First-principles data

With DFT-HSE06, we obtain for the Au(Si)-F(i) complex in Si (charge +1, spin 1/2, about Cs symmetry, nucleus: Si with 4 Si at 2.34 to 2.36 Å, 5.79 Å from the atom with the most spin) a ∫(ρ↑ − ρ↓) dV over the atom's Voronoi cell of 0.019 electrons, a site-projected net spin of s character (PAW sphere) of 0.002 electrons, an integrated p spin density inside the atomic PAW sphere of 0.006 electrons and a N_d↑ − N_d↓ in the atom's PAW sphere of 0.001 electrons.